| Compound | Case | Method | Remark | Energy required to fully detach neutral NH2 without re-optimisation of either fragment [eV] |
|---|---|---|---|---|
| Si(100)-(2×1), with one NH2 and one H on each dimer, and every NH2 on the same side of the row | recoil ejection of NH2 from the surface, 1.18 nm² cell, 0 K, initial velocity along the outward normal given to the whole NH2 unit, which is anchored by 1 N-Si bond and whose N sits 0.61 Å below the top atom | RPBE on r²SCAN geometries | the same calculation in r2SCAN missed its lab check on differences between elements' cohesive energies | 3.62 |